O vacancy near the interface of monoclinic HfO2 with its (001) face on amorphous SiO2, 0.2 Å into the monoclinic HfO2 from interface 1, at a site bonded to 2 Hf + 1 Si, Fermi level at the VBM of monoclinic HfO2, against O2 molecules by HISS (remark: one site in one model; the defect moves or rebonds away from this site; not checked against measurements) => E_form(q = +2) -4.43 eV
isolated slab of 8 cation layers cleaved from bulk α-Al2O3 (corundum, R-3c) along the (01-12) plane, NH3 adsorbed on both surfaces at 1 per 24 Å² each, indexed to lattice parameters 4.8, 4.8 and 13.0 Å by r2SCAN+rVV10 (remark: not checked against measurements; sensitive to the arrangement of H; the k-mesh can miss a band edge) => average ionization potential of the two surfaces 4.28 eV
SiOH adsorbed on the Mo (321) facet by optB88-vdW//rev-vdW-DF2 (remark: the same calculation in rev-vdW-DF2 missed its lab check) => ΔEf (vs. H2O(g), SiH4(g), H2(g)) -2.51 eV
conversion of *cyclo[C(CH2CH3)(O)CHCHCHCH] to *EtCp and *O on the (211) facet of Ir by harmonic transition-state theory on r2SCAN+rVV10//rev-vdW-DF2 (remark: the same calculation in rev-vdW-DF2 missed its lab check on barriers) => log10 kf(200 °C) in s⁻¹ 2.0, log10 kf(300 °C) in s⁻¹ 3.9, log10 kf(400 °C) in s⁻¹ 5.2, log10(k_rev/s⁻¹) at 300 °C, per site at unit coverages -5.8
gas-phase ligand exchange between BBr3 and Si2H6 to form BHBr2 and SiH3SiH2Br by CCSD(T)//ωB97X-D3(BJ) (remark: not checked against measurements; its basis overbinds saddles with such heavy atoms, so the barrier is probably too low) => ΔH‡ (298 K, singlet path, vs. separated reactants) 82.1 kJ mol⁻¹
isolated neutral H–Ta atom pair, zero of energy at infinitely separated atoms, lowest electronic state obtained by scalar-relativistic MP2 (remark: not checked against measurements; lacks spin-orbit coupling, which matters here) => energy relative to the separated atoms at R = 1 Å 7.930 eV, energy relative to the separated atoms at R = 1.1 Å 3.947 eV, energy relative to the separated atoms at R = 1.2 Å 1.393 eV, energy relative to the separated atoms at R = 1.3 Å -0.219 eV, energy relative to the separated atoms at R = 1.4 Å -1.215 eV
ferroelectric orthorhombic hafnium dioxide, F–F defect pair (F_O–F_O), ground-state configuration in each charge state by DD-r2SCAN (remark: the pair may not be bound; not checked against measurements) => trace of the relaxation volume tensor for q = +2, EF at the VBM 1.1 Å3, Ω_rel for q = +2 with EF at the conduction-band minimum 4.7 Å3, formation energy shift per percent of tensile biaxial (001) strain, q = +2, at EF = EV -23 meV/%, linear coefficient of E_f(ε) for uniaxial stress in the [100] direction, ε > 0 in tension, charge state +2, εF at the VBM -45 meV/%
reaction of F⁻(aq) with the low-k SiOCH model cluster Si(OSiH3)2(CH3)-OSiH3 that breaks the Si–O bond, 1 M etchant, 3 more waters treated explicitly, associative channel by PBE0-D3(BJ)/SMD//B3LYP-D4 (remark: this method missed its lab check) => G(reactant complex) − G(separated reactants) at 25 °C 46.3 kJ mol⁻¹, activation free energy from the separated reactants to the first transition state (Si–F bond formation) at 25 °C 67.5 kJ mol⁻¹, Gibbs energy of the addition intermediate at 25 °C measured from the isolated reactants 55.4 kJ mol⁻¹, relative free energy of TS2 at 25 °C (Si-O cleavage, separated reactants taken as zero) 86.2 kJ mol⁻¹, relative Gibbs energy of the post-reaction complex (25 °C, separated reactants as zero) 63.2 kJ mol⁻¹
cubic indium(III) phosphide (space group #216), P vacancy (V_P), N↑ − N↓ equivalent to 1 μB at q = 0 and 0 μB at q = -1 by DD-r2SCAN + one-dimensional multiphonon theory with HSE06 coupling (remark: one charge is never the lowest (negative U); from an extrapolated curve; other routes probably dominate; such values missed their lab check badly, and real capture can be far faster) => σp (direct multiphonon, 300 K, q = -1) 6.1e-19 cm²
a-Hf2Si2O5N2, reaction Hf-O + H2O → Hf-OH + H-O of one molecule with one Hf-O bond, at one representative 2.11 Å Hf–O bond, attacked Hf coordinated by 4 O and 2 N, leaving O by 1 Si and 2 Hf at 97° and 100° to that bond by r2SCAN+rVV10 (remark: barely checked against measurements; a learned potential made the glass; other bonds change too; probably about 0.2 eV too low, to judge by coupled cluster on molecules; the search is unsure in glasses with a metal; the attacked bond doesn't fully break; a higher saddle may lie on the way) => saddle-point energy (isolated molecule + pristine glass taken as zero) 1.10 eV
amorphous mixed oxide of indium, gallium and zinc in the atomic proportions 3:1:2, Zn atom (bonded to 4 O; 3.99 Å from the defect) at interstitial H (charge +1; as a hydroxyl; nearest metals In at 2.6 Å, In at 2.7 Å, In at 2.8 Å, Ga at 2.8 Å and In at 2.9 Å) by DFT-r2SCAN (remark: such values missed their lab check; a learned potential made the glass) => C_Q(⁶⁷Zn) 17.6 MHz, quadrupolar asymmetry 0.71
Ru(OH)* → Ru* + OH* on the Ru(0001) surface by harmonic transition-state theory on optB88-vdW//rev-vdW-DF2 (remark: the same calculation in rev-vdW-DF2 missed its lab check on barriers) => log10 kf(200 °C) in s⁻¹ 3.5, log10 kf(300 °C) in s⁻¹ 5.0, log10 kf(400 °C) in s⁻¹ 6.1, log10(k_rev/s⁻¹) at 300 °C, per site at unit coverages 9.1